Calculated properties

LC-ωPBE-D3(BJ)/SMD//B3LYP-D4 gives Si–Cl bond cleavage in SiCl(OH)2-Cl by HF2⁻ in aqueous solution (explicit solvation by 3 further H2O, 1 mol dm⁻³ etchant, by an associative mechanism) (remark: this method missed its lab check) a Gibbs energy barrier at 25 °C (largest rise from the reactants or any minimum reached first) of 40.0 kJ/mol and a log10 of the Eyring rate per bond in s⁻¹ (25 °C, 1 mol/L of etchant) of 5.8.
r²SCAN+rVV10 gives one H2 molecule in amorphous Ga2O3 (at one cell's lowest site, centred 2.31 Å from the nearest atom of the undisturbed glass, closest contact H to O 2.18 Å) (remark: not checked against measurements; a learned potential made the glass; for the intact gas, which may also react with the glass; a lower site may be missing) a solution energy (from the free gas, negative if bound) of 0.26 eV and a zero-point correction to the solution energy of 0.14 eV.
LAK on r²SCAN geometries predicts that Si3Ge:B (P-4m2, [B] = 7.5×10²⁰ cm⁻³, 6.25% of Ge sites) (ordered alloy, neutral dopants in a periodic supercell, undoped r2SCAN lattice parameters, without SOC) (remark: not checked against measurements) has a shift of the valence band edge on doping (aligned at the host's cores) of 0.067 eV, a spectral weight kept by the valence band edge of 99 %, a share of the valence band edge on B of 2.0 %, a shift of the conduction band edge on doping (aligned at the host's cores) of 0.077 eV, a spectral weight kept by the conduction band edge of 95 % and a share of the conduction band edge on B of 0.6 %.
LAK on r²SCAN geometries predicts that an O atom (bonded to 1 In and 2 Ga; 2.55 Å from the defect) at an O vacancy holding two H (charge 0; as two H on metals; the missing O was bonded to 3 In and 1 Zn; nearest metals Zn at 1.9 Å, In at 2.2 Å, In at 2.2 Å, In at 2.3 Å and Ga at 3.1 Å) in non-crystalline InGaZnO4 formed by cooling at 3 kelvin per picosecond (remark: such values missed their lab check; a learned potential made the glass) has a quadrupole coupling C_Q of ¹⁷O of 5.20 MHz.
HSE06 on r²SCAN geometries predicts that a Ga atom (bonded to 4 O; 3.72 Å from the defect) at an O vacancy (charge +2; the missing O was bonded to 2 Ga and 2 Zn; nearest metals Ga at 1.8 Å, Ga at 2.4 Å, Zn at 2.5 Å, Zn at 2.8 Å and Zn at 2.8 Å) in amorphous Ga-Zn oxide (Ga:Zn = 1:1) (remark: such values missed their lab check; a learned potential made the glass; includes a lasting rearrangement of the glass) has a quadrupole coupling C_Q of ⁷¹Ga of -18.4 MHz.
r²SCAN+rVV10 gives the reaction O-[C3H9Si]* + MoCl5 → O-MoCl4* + [C3H9Si]Cl at a full inhibitor layer of (dimethylamino)trimethylsilane (bound by SiMe3(NMe2) + H* → SiC3H9* + C2H7N; 3.0 per nm²) on hydroxylated monoclinic ZrO2(-111), with 4.5 bridging OH per nm² (1.33 nm² cell) (remark: a surface atom is drawn up, over an unknown barrier; an unconfirmed saddle; other bonds change too) a reacting Si-Cl distance at the transition state of 2.50 Å, a reacting Mo-O distance at the transition state of 1.74 Å, a reacting Si-O distance at the transition state of 1.90 Å and a reacting Mo-Cl distance at the transition state of 2.52 Å.
harmonic transition-state theory on RPBE//rev-vdW-DF2 gives the reaction CCHCO* → CHC* + CO* on Ir(111) precovered with 4.8 CH3C per nm² (1.03 nm² cell) a log10 of the forward rate constant in s⁻¹ (200 °C) of 5.1, a log10 of the forward rate constant in s⁻¹ (300 °C) of 6.6, a log10 of the forward rate constant in s⁻¹ (400 °C) of 7.7 and a log10 of the backward rate constant in s⁻¹ (300 °C, per site at unit coverages) of 3.7.
ωB97X-D3(BJ) predicts that gaseous CH2Cl⁻ (singlet, anion of: chloromethyl radical) has a zero-point energy of 0.615 eV.
scalar-relativistic LDA gives a pair of neutral H and F atoms in vacuum (lowest electronic state found, classical scattering, repulsive part of the potential, vs. center-of-mass energy) (remark: not checked against measurements) a momentum-transfer cross section (at 100 eV) of 0.361 Å², a momentum-transfer cross section (at 300 eV) of 0.155 Å² and a momentum-transfer cross section (at 1000 eV) of 0.0422 Å².
PBE0-D3(BJ)//ωB97X-D3(BJ) predicts that the electron-induced cleavage of a free TeCl(NCO) molecule into neutral TeCl, the NCO⁺ fragment ion and 2 outgoing electrons (remark: not checked against measurements) has a thermochemical threshold energy at 0 K of 14.21 eV.
r2SCAN meta-GGA gives Sb on the Si site at the (114)[1-10] symmetric tilt grain boundary in C11b WSi2 (substitutional at a Si site 2.6 Å from the GB plane, one solute per 0.82 nm²) (remark: not checked against measurements) a segregation energy from a substitutional site in bulk WSi2 (negative if bound) of -0.24 eV.
RPBE predicts that the Σ = 17 (410)[001] symmetrical tilt boundary in CsCl-type NiAl (remark: not checked against measurements) has a grain boundary energy of 1.007 J/m².
HSE06 (partly with r²SCAN force constants) + T-matrix and Boltzmann transport gives a nickel interstitial defect in diamond (carbon) (neutral charge state) (remark: the same calculation in r2SCAN missed its lab check; from a small supercell, whose images affect the defect strongly; rough, as an atom is too loosely held to be harmonic) a threshold defect concentration (lowering the lattice thermal conductivity at 300 K by 10%) of 1.1e+18 cm⁻³ and a threshold defect concentration (lowering the lattice thermal conductivity at 300 K by 50%) of 1.4e+19 cm⁻³.
transition-state theory on HSE06-D3(BJ)//r²SCAN+rVV10 gives trimethylaluminium adsorbed on amorphous SiO2 with 4.1 OH/nm² (at a gas pressure of 10 Pa, in a 1.45 nm² simulation cell) (remark: not checked against measurements; one patch of a glass that a learned potential made; the slab has a lower form) a log10 of the equilibrium fractional coverage by the intact molecule, ignoring reactions (250 °C) of -4.1.
r²SCAN with semicore states predicts that a Zn atom (bonded to 4 O at 1.90 to 2.14 Å) in amorphous multicomponent oxide with In, Ga and Zn cations in a mole ratio of 1:1:2 (defect-free quenched configuration #6) (remark: such values missed their lab check; a learned potential made the glass) has a quadrupole coupling C_Q of ⁶⁷Zn of 36.6 MHz.
r2SCAN meta-GGA predicts that an O atom (bonded to 2 In and 2 Zn; 3.28 Å from the defect) at interstitial H (charge +1; as a hydroxyl; nearest metals Zn at 2.4 Å, Zn at 2.5 Å, In at 2.6 Å, Zn at 2.7 Å and Zn at 3.0 Å) in amorphous multicomponent oxide with In, Ga and Zn cations in a mole ratio of 1:3:2 (remark: such values missed their lab check; a learned potential made the glass) has a quadrupole coupling C_Q of ¹⁷O of 3.07 MHz and a field-gradient asymmetry η of 0.43.
transition-state theory on optB88-vdW//r²SCAN+rVV10 predicts that the reaction BuSH → SBu* + H* (by S-H scission; BuSH = butanethiol) on Co(0001) with 1 ML of H in fcc hollow sites (at a gas pressure of 10 Pa, in a 0.84 nm² simulation cell) (remark: r2SCAN+rVV10 missed its lab check on sticking probabilities; assumes that the H is carried off) has a log10 of the net rate per site in s⁻¹, ignoring competing reactions (150 °C) of -5.5, a log10 of the net rate per site in s⁻¹, ignoring competing reactions (250 °C) of -4.7, a log10 of the net rate per site in s⁻¹, ignoring competing reactions (350 °C) of -4.1 and a log10 of the net rate per site in s⁻¹, ignoring competing reactions (450 °C) of -3.6.
HSE06 hybrid DFT gives an iron interstitial defect neighboring a hydrogen interstitial defect in diamond cubic elemental silicon (charge 0, spin 3/2, about Cs symmetry, nucleus: Si with 4 Si at 2.34 to 2.42 Å and 1 Fe at 2.49 Å, 2.49 Å from the atom with the most spin) (remark: the isotropic part lacks core polarization) an isotropic ²⁹Si hyperfine coupling a of 4.61 MHz and an axial ²⁹Si hyperfine coupling b (A∥ = a + 2b) of 1.06 MHz.
rev-vdW-DF2 gives the dissociation step *CHCH(C)O → *CHCHO + *C on the (111) facet of Mo a C-C distance in the transition state (breaking bond) of 2.22 Å, a magnitude of the transition state's imaginary frequency (rigid slab) of 252 cm-1, a net Bader charge on the adsorbate in the transition state of -2.24 e and a zero-point correction to the forward barrier of -0.04 eV.
BEEF-vdW on rescaled rev-vdW-DF2 geometries predicts that Ti substituting for one Si atom at a depth of 5.4 Å in Sc-terminated ScSi(010) (axes c < a < b) (remark: the same calculation in rev-vdW-DF2 missed its lab check on pure metals; run without spin, though it may be magnetic) has a substitution energy (Ti taken from solid Ti, Si returned to solid Si) of 3.06 eV.
r2SCAN meta-GGA gives H diffusion along the Σ3 (111)[1-10] symmetric tilt grain boundary in fcc Rh (remark: this method missed its lab check) an activation energy including any defect formation (along [1-10]) of 0.36 eV, an activation energy including any defect formation (along [11-2]) of 0.36 eV, an activation energy in the easiest direction minus the bulk's of -0.01 eV and an activation energy in the easiest direction minus the bulk's, plus the segregation energy of -0.01 eV.
PBE0-D3(BJ) predicts that the gas-phase reaction CuCl(NCMe) → CuCl + MeCN (NCMe: acetonitrile) (remark: this method missed its lab check) has a bond dissociation enthalpy at 298 K of 173.4 kJ/mol and a reaction entropy at 298 K and 1 bar of 145 J/(mol K).
r²SCAN+rVV10//rev-vdW-DF2 gives AlH3Cl(ads) on RuAl(100) with Al termination (remark: the same calculation in rev-vdW-DF2 missed its lab check) a formation energy (against Al(s), HCl(g) and H2(g)) of -3.59 eV.
r²SCAN-D4//ωB97X-D3(BJ) gives the dipolar dissociation (DD) channel e⁻ + CF3COF → F⁻ + [CF3CO]⁺ + e⁻ (gas phase) (parent molecule: trifluoroacetyl fluoride) (remark: not checked against measurements) a thermochemical threshold energy at 0 K of 10.50 eV.